With ωB97M-V//ωB97X-D3(BJ), we obtain for the gas-phase dissociative electron attachment e⁻ + Nb(OMe) → Nb⁻ + OCH3 (remark: not checked against measurements; an atom's spin-orbit lowering may be too small) a thermochemical threshold energy at 0 K of 3.43 eV.

With r²SCAN + dilute-defect thermodynamics, we obtain for the point defect V_Cu in Cu-Al compound CuAl (C2/m) (Cu 2a site, β = 125°) (remark: not checked against measurements) an effective formation energy at low temperature (stoichiometric crystal) of 0.78 eV.

With r²SCAN+rVV10, we obtain for vacancy-compensated Nd-doped Pca2₁ HfO2, Nd on 6.25% of cation sites and vacancies on 1.56% of O sites (fully relaxed, one Hf30Nd2O63 SQS, uniform switching through the tetragonal P4_2/nmc structure) (remark: not checked against measurements; the tetragonal structure is distorted) a switching barrier of 57.2 meV per formula unit, an energy of the reversed state relative to the start, with the dopants left in place of 36.2 meV per formula unit and a spontaneous polarization (half the charge switched along c) of 48.6 μC/cm².

Calculations on an O atom (of a hydroxyl; neighbours In at 2.10 Å (which has 5 O), In at 2.13 Å (5 O); H at 1.014 Å; 1.01 Å from the defect) at interstitial H (charge -1; as a hydroxyl; nearest metals In at 2.4 Å, In at 2.4 Å, In at 2.5 Å, In at 2.9 Å and Ga at 3.0 Å) in amorphous multicomponent oxide with In, Ga and Zn cations in a mole ratio of 4:1:1 with LAK ΔSCF on r²SCAN geometries (remark: a learned potential made the glass; metals trap two of the electrons, and in HSE06 such forms are almost never as stable as charge +1; includes a lasting rearrangement of the glass; without the cell's charged background, about 0.2 eV higher per unit of positive charge) yield a core-level O 1s binding-energy shift (relative to its element's mean in the defect-free film) of 1.35 eV.

With r²SCAN+rVV10, we obtain for the reaction [C4H10O3P]* + Mo(cht)(CO)3 → [C4H10O3P]Mo(cht)(CO)2* + CO (Mo(cht)(CO)3 = tricarbonyl(cycloheptatriene)molybdenum) at a full inhibitor layer of butylphosphonic acid (bound by BuPO3H2 + OH* → PC4H10O3* + H2O; 3.4 per nm²) on amorphous SiO2 with 4.1 OH per nm² (1.45 nm² cell) (remark: a spectator ligand has slipped on or left its metal; an unconfirmed saddle; one patch of a glass that a learned potential made; the slab has a lower form) a Bader charge of the reacting O atom at the transition state of -1.53 e, a Bader charge of the reacting Mo atom at the transition state of 1.41 e and a Bader charge of the reacting C atom at the transition state of 1.14 e.

With PBEsol on rescaled r²SCAN geometries, we obtain for a free-standing 1.78 nm thick (111) film of Ir (Fm-3m) (8 atomic layers, with 7.8 O atoms/nm² adsorbed in an ordered layer on the top face, 300 K, current along [10-1]) (remark: not checked against measurements) a ballistic conductance per width (Fermi level shifted by -0.2 eV) of 33.1 G₀/nm, a ballistic conductance per width (Fermi level shifted by -0.1 eV) of 32.2 G₀/nm, a ballistic conductance per width (Fermi level shifted by +0.1 eV) of 31.6 G₀/nm and a ballistic conductance per width (Fermi level shifted by +0.2 eV) of 31.3 G₀/nm.

Calculations on F_O in a-InGaZnO4 (O site originally coordinated by Ga (1.91 Å) and three In (2.14, 2.26, 2.33 Å), EF at the CBM, referenced to ½F2 and ½O2) with HSE (remark: a learned potential made the glass; not checked against measurements; one site in one model) yield a formation energy (charge +1) of -0.89 eV and a formation energy (charge -1) of 1.36 eV.

Calculations on trimethyl(pyrrolidino)silane adsorbed on diamond(100)-(2×1), with one H on each dimer atom (undissociated, 0.99 molecules/nm²) with ωB97M-V//r²SCAN+rVV10 (remark: not checked against measurements) yield an adsorption energy (negative if bound) of -0.78 eV.

Calculations on the gas-phase reaction SeMe2 + H2O → SeMe(OH) + CH4 with transition-state theory on ωB97M-V//PBE0-D3(BJ) (remark: not checked against measurements; the barrier from the reactants' complex may be much higher) yield a log10 of the rate per molecule in s⁻¹ under 100 Pa of the co-reactant (200 °C) of -35.8, a log10 of the rate per molecule in s⁻¹ under 100 Pa of the co-reactant (300 °C) of -29.0 and a log10 of the rate per molecule in s⁻¹ under 100 Pa of the co-reactant (400 °C) of -24.2.

Calculations on the zirconium nickel silicide ZrNi2Si2 (I4/mmm) (r2SCAN lattice parameters and atomic positions) with LAK + Boltzmann transport with a constant relaxation time (remark: the same calculation in r2SCAN missed its lab check on Hall coefficients for a constant mean free path) yield an ordinary weak-field Hall coefficient at 295 K (negative if electron-like) (field along a) of 1.46 ×10⁻¹⁰ m³/C, an ordinary weak-field Hall coefficient at 295 K (negative if electron-like) (field along c) of 0.220 ×10⁻¹⁰ m³/C and an ordinary weak-field Hall coefficient at 295 K (negative if electron-like) (averaged over directions) of 1.04 ×10⁻¹⁰ m³/C.

Calculations on AlMe2Cl on the clean, unpassivated InP(110) surface (undissociated, 0.68 molecules/nm²) with HSE06-D3//r²SCAN+rVV10 (remark: the same calculation in r2SCAN+rVV10 missed its lab check) yield an adsorption energy (against half a free [AlMe2Cl]2 molecule) of -1.34 eV.

Calculations on wurtzite Al0.67Sc0.33N with La on 16.7% of the cation sites ((0001) film at +1% biaxial strain, one quasi-random Al24Sc16La8N48 cell) with LDA (remark: not checked against measurements) yield a lattice constant a of 3.426 Å and a lattice constant c of 5.014 Å.

With PBEsol + harmonic transition-state theory on rescaled r²SCAN geometries and vibrations, we obtain for P_i diffusion in rhodium metal (Fm-3m) (P_PH3 = P_H2 = 1 bar, hypothetical dilute solution with compound formation suppressed) (remark: not checked against measurements; the small cell strains the saddle, raising its energy) a log10 of the permeability in atoms/(m s) (100 °C) of -18.6, a log10 of the permeability in atoms/(m s) (400 °C) of -0.1 and a log10 of the permeability in atoms/(m s) (800 °C) of 8.7.

With r²SCAN+rVV10, we obtain for the reaction 1/2 O2(g) → O(surface) on Cu(111) slab, initially bare, with O surface coverage of 13.7 atoms per square nanometre (A = 0.66 nm² per surface cell) (remark: this method missed its lab check; a rebuilt layer, which a real surface needn't reach) a mean reaction energy (from zero up to this coverage) of -1.61 eV and a mean reaction energy (from 9.1 per nm² up to this coverage) of -1.43 eV.

Calculations on the point defect C_Si in tungsten disilicide (I4/mmm) with r²SCAN yield a relaxation volume (225-site supercell) of -3.6 Å³, a distance from the defect atom to the nearest Si atom of 2.07 Å, a displacement of the C defect atom from the center of its site of 0.59 Å and a Bader charge of the C defect atom of -1.34 e.

Calculations on the point defect Si_Sn in rutile tin dioxide (charge +1, spin 1/2, about C2v symmetry, nucleus: Sn with 6 O at 2.03 to 2.24 Å, 2.24 Å from the atom with the most spin, mean of 2 alike) with DD-PBE0 on HSE06 geometries yield a net spin on the atom (in its Voronoi cell) of -0.006 electrons.

Calculations on Mo-Al divacancy in Mo-Al compound Mo3Al (Pm-3n) with r²SCAN (remark: this method missed its lab check on diffusion in compounds; a lower path may exist) yield a migration barrier of 1.61 eV and an activation energy of diffusion, formation plus migration (stoichiometric crystal at 300 °C) of 8.01 eV.

Calculations on the Ba-Hg-Tl compound BaHg2Tl2 (P42/mnm) (r2SCAN lattice parameters and atomic positions) with HSE06 + Boltzmann transport with a constant mean free path (remark: the same calculation in r2SCAN missed its lab check; the mean Hall coefficient's sign depends on the scattering that is assumed) yield an apparent carrier density from the size of the mean Hall coefficient at 295 K of 6.43 ×10²² cm⁻³ and a Hall mobility at 295 K per nm of mean free path of 0.301 cm²/(V s).

Calculations on the gas-phase reaction WO2H2 → WO2H + H with PBE0-D3(BJ) (remark: not checked against measurements) yield a bond dissociation enthalpy at 298 K of 327.4 kJ/mol and a reaction entropy at 298 K and 1 bar of 123 J/(mol K).

Calculations on an F atom (bonded to C, and to Zr of the surface) of intact adsorbed hexafluoroacetylacetone (enol) on ZrO2(-111) (monoclinic, clean surface) (coverage 0.75 × 10¹⁴ cm⁻²) with PBEsol ΔSCF on r²SCAN+rVV10 geometries (remark: not checked against measurements; at best metastable, as a reacted form is lower) yield a core-level F 1s binding-energy shift (relative to F bonded to C in gaseous Hhfac, 1.35 Å from its heavy neighbour) of -1.70 eV.

With transition-state theory on optB88-vdW//r²SCAN+rVV10, we obtain for the reaction Ru(EtCp)2 → C14H17Ru* + H* (by C-H scission; Ru(EtCp)2 = bis(ethylcyclopentadienyl)ruthenium) at a full inhibitor layer of aniline (bound by aniline → C6H6N* + ½ H2; 2.0 per nm²), less one molecule per cell, on W (110), bare (lateral cell area 1.48 nm², under 10 Pa of gas) (remark: not checked against measurements; with estimated vibrations) a Arrhenius activation energy of the reaction from the adsorbed state (250 °C) of 0.39 eV, a log10 of the rate constant of the reaction from the adsorbed state in s⁻¹ (250 °C) of 9.3, a log10 of the reverse rate constant in s⁻¹ (250 °C) of 4.4 and a log10 of the reaction probability per collision (250 °C) of 0.0.

With HISS, we obtain for interstitial H near the interface of amorphous HfO2 on amorphous InGa3Zn2O8 (4.9 Å into the amorphous InGa3Zn2O8 from interface 1, bonded to 1 O at charge +1, bonded to 1 Ga + 1 Zn at charge -1) (remark: one site in one model; a metastable level in HSE06; a charge may be bound only by the small cell; the same calculation in HSE06 missed its lab check) a transition level above valence band of amorphous InGa3Zn2O8 (0/-1) of 2.01 eV.

Calculations on MoF6/α-MoO3(010) (clean surface) (undissociated, 0.77 molecules/nm²) with HSE06-D3//r²SCAN+rVV10 (remark: not checked against measurements) yield an adsorption energy (negative if bound) of -0.36 eV.

With HSE06-D3(BJ)//r²SCAN+rVV10, we obtain for the etch reaction AlF3(s) + 2 HI(g) → AlFI2(g) + 2 HF(g) of solid AlF3 (R-3c) (remark: only r2SCAN+rVV10 has a lab check's verdict) an overall reaction energy per atom removed of 3.54 eV.

Calculations on an isolated Ar⁰–Sn⁰ atom pair (lowest electronic state obtained, classical binary collision, repulsive part of the potential only, argon on tin at rest, incident energy in the lab frame) with scalar-relativistic r²SCAN (remark: not checked against measurements) yield a nuclear stopping cross section (at 134 eV) of 231 eV Å², a nuclear stopping cross section (at 401 eV) of 403 eV Å², a nuclear stopping cross section (at 1337 eV) of 696 eV Å² and a nuclear stopping cross section (at 4010 eV) of 1020 eV Å².

With r²SCAN+rVV10, we obtain for the etch step HBr(g) → Br (on 2 Ru) + H (on 2 Ru) (HBr breaking its H-Br bond) on clean RuAl(110) (A = 1.00 nm² per surface cell) (remark: a state may be no true minimum; its electronic state is in doubt; r2SCAN+rVV10's magnetism here may be an artefact) a zero-point correction to the reaction energy (from the separated reactants to the product) of 0.01 eV.

With HSE06 on r²SCAN geometries, we obtain for an O atom (bonded to 2 In and 1 Ga at 1.90 to 2.05 Å) in amorphous In-Ga oxide (In:Ga = 3:1) (defect-free, quenched sample 1) (remark: such values missed their lab check; a learned potential made the glass) a quadrupole coupling C_Q of ¹⁷O of 6.12 MHz.

With optB88-vdW//rev-vdW-DF2, we obtain for the reaction Ta(N(CH3)2)2(NH)* → Ta(N(CH3)2)2N* + H* on N-terminated ε-TaN(10-11) (remark: this method puts whole depositions too far uphill) a reaction energy (each species adsorbed separately) of -0.86 eV.

With RPBE, we obtain for off-center O on Si's site in niobium disilicide (P6222) (remark: not checked against measurements) a formation energy relative to that of O's most stable site (extreme Nb-rich limit, where a native defect costs no energy) of 0.00 eV, a formation energy relative to that of O's most stable site (extreme Si-rich limit, where a native defect costs no energy) of 2.96 eV and a formation energy relative to that of O's most stable site (chemical potentials midway between their two extremes) of 0.56 eV.

Calculations on gaseous PMe2 (name: dimethylphosphorus) with binary-encounter-Bethe (BEB) theory on Hartree-Fock orbitals with an ωB97M-V threshold (remark: not checked against measurements) yield a total electron-impact ionization cross section at 50 eV of 9.46 Å², a total electron-impact ionization cross section at 70 eV of 9.74 Å², a total electron-impact ionization cross section at 100 eV of 9.24 Å², a total electron-impact ionization cross section at 200 eV of 7.06 Å², a total electron-impact ionization cross section at 500 eV of 4.01 Å² and a total electron-impact ionization cross section at 1000 eV of 2.40 Å².

With HSE, we obtain for the point defect Bi_S in 2H-molybdenum disulphide (remark: not checked against measurements) a zero phonon line (electron capture at charge 0) of 1.24 eV, a relaxation energy (electron capture at charge 0) of 0.09 eV, a mean phonon energy (electron capture at charge 0) of 25 meV, a lower bound on the Huang Rhys factor (electron capture at charge 0) of 3.7, a classical barrier to nonradiative capture (electron capture at charge 0) of 3.51 eV and an emission peak if radiative (electron capture at charge 0) of 1.15 eV.

Calculations on the protolytic equilibrium [Ge(HO2)(OH)3(H2O)] ⇌ [Ge(HO2)(OH)4]⁻ + H⁺ in aqueous medium (ligand, in any protonation state: peroxide) with r²SCAN-D4/SMD//B3LYP-D4 with no outer waters and a literature proton hydration energy (remark: the same calculation in ωB97M-V/SMD missed its lab check; the method's mean absolute error on like measurements is 4.0 log units) yield a pKa at 25 °C of 3.1.